{"formula": "(112̄0)-oriented trigonal GaB₂P₂Sb surface", "sg": "P3m1, no. 156", "case": "7.2 Å film", "xc": "r2SCAN meta-GGA", "computed energy band gap [eV]": 0.5}
{"formula": "CoPd4Ni3", "sg": "P3m1", "case": "(11-20) surface, 3.9 Å film", "xc": "HSE06 hybrid DFT", "computed energy band gap [eV]": 0.0}
{"formula": "TaNb4", "sg": "I4/m", "case": "(001) surface, 8.2 Å film", "xc": "HSE06 hybrid DFT", "computed energy band gap [eV]": 0.0}
{"formula": "(101̄1)-oriented rhombohedral V₃Mn₂Al₂ surface", "sg": "R3̄m, no. 166", "case": "3.5 Å film", "xc": "r2SCAN meta-GGA", "remark": "doubtful", "computed energy band gap [eV]": 0.0}
{"formula": "monoclinic La₂Pd₂Au₃", "sg": "C2/m, no. 12", "xc": "HSE06 hybrid DFT", "computed energy band gap [eV]": 0.0}
{"formula": "Rh5Cu", "sg": "P4/mmm", "case": "(110) surface, 3.8 Å film", "xc": "HSE06 hybrid DFT", "computed energy band gap [eV]": 0.0}
{"formula": "monoclinic PdV₂S₂Se₄", "sg": "C2/m, no. 12", "xc": "PBEsol+DMFT", "computed energy band gap [eV]": 0.0}
{"formula": "(110)-oriented tetragonal Ti₄Ru₅Sn surface", "sg": "P4/mmm, no. 123", "case": "8.7 Å film", "xc": "vdW-DF-cx", "computed energy band gap [eV]": 0.0}
{"formula": "monoclinic Sn₂SiTe₃S", "sg": "Cm, no. 8", "xc": "HSE06 hybrid DFT", "computed energy band gap [eV]": 1.3}
{"formula": "Y₂PtAs₂", "case": "(112̄0)-oriented film, about 8 Å thick (on the ordered crystal's own axes), with Ni for the outermost Pt", "xc": "HISS", "computed energy band gap [eV]": 0.5}
{"formula": "WMo3Ru4", "sg": "P-6m2", "case": "(11-20) surface, 6.9 Å film", "xc": "HSE06 hybrid DFT", "computed energy band gap [eV]": 0.0}
{"formula": "monoclinic CaB₂F₈", "sg": "C2/m, no. 12", "xc": "HSE06 hybrid DFT", "computed energy band gap [eV]": 10.4}
{"formula": "(001)-oriented orthorhombic Sr₂Bi₃ surface", "sg": "Pnna, no. 52", "case": "6.6 Å film", "xc": "HSEsol", "computed energy band gap [eV]": 0.0}
{"formula": "tetragonal Ti₂Mo₂Ru", "sg": "I4/mmm, no. 139", "xc": "HSE06 hybrid DFT", "computed energy band gap [eV]": 0.0}
{"formula": "ScPt₂In", "case": "(110)-oriented film, about 9 Å thick, with Ga for the outermost In", "xc": "HSE06 hybrid DFT", "computed energy band gap [eV]": 0.0}
{"formula": "(100)-oriented tetragonal ScPtIn₂ surface", "sg": "I4/mmm, no. 139", "case": "6.7 Å film", "xc": "r2SCAN meta-GGA", "computed energy band gap [eV]": 0.0}